Simulation summary

When tetragonal GaCo2AgTe4 (I-42m, #121) is calculated with SevenNet-0 (machine-learned potential) (remark: not the ground state), the softest optical mode frequency at q = 0 (negative if unstable) is 47.36 cm⁻¹.
We ran PBEsol on orthorhombic ZnPb2MgTe4 (Pmm2, #25) and found that its softest optical mode frequency at q = 0 (negative if unstable) is 17.13 cm⁻¹.
We ran MACE-MPA-0 (machine-learned potential) on hexagonal WTi5 (P6/mmm, #191) and found that its softest optical mode frequency at q = 0 (negative if unstable) is -62.98 cm⁻¹.
When WMn2Ge (P4/mmm) is calculated with LDA, the softest optical mode frequency at q = 0 (negative if unstable) is 122.9 cm⁻¹.
We ran PET-OMat-S (machine-learned potential) on hexagonal Sn3Pd2U (P6/mmm, #191) (remark: not the ground state) and found that its softest optical mode frequency at q = 0 (negative if unstable) is -64.08 cm⁻¹.
We ran Stillinger-Weber (force field) on monoclinic ZnCd5S5Se (Cm, #8) and found that its softest optical mode frequency at q = 0 (negative if unstable) is 82.86 cm⁻¹.
When rhombohedral Pd4Ni3Co (R3m, #160) is calculated with MACE-MPA-0 (machine-learned potential), the softest optical mode frequency at q = 0 (negative if unstable) is 46.46 cm⁻¹.
When orthorhombic AlInNAs (Pmm2, #25) is calculated with r2SCAN, the softest optical mode frequency at q = 0 (negative if unstable) is 115.1 cm⁻¹.
When tetragonal Gd2S2Te (I4/mmm, #139) is calculated with PET-OMat-S (machine-learned potential), the softest optical mode frequency at q = 0 (negative if unstable) is -39.50 cm⁻¹.
We ran PBEsol on HfRh4In2Si (P4/mmm) and found that its softest optical mode frequency at q = 0 (negative if unstable) is 89.21 cm⁻¹.
We ran rVV10 on orthorhombic C8H10 (Pbca, #61) ((100)-plane biaxial strain: -1.5%) and found that its softest optical mode frequency at q = 0 (negative if unstable) is 17.56 cm⁻¹.
When monoclinic C18H8N4O2 (C2/m, #12) is calculated with r2SCAN+D3(BJ), the softest optical mode frequency at q = 0 (negative if unstable) is 54.67 cm⁻¹.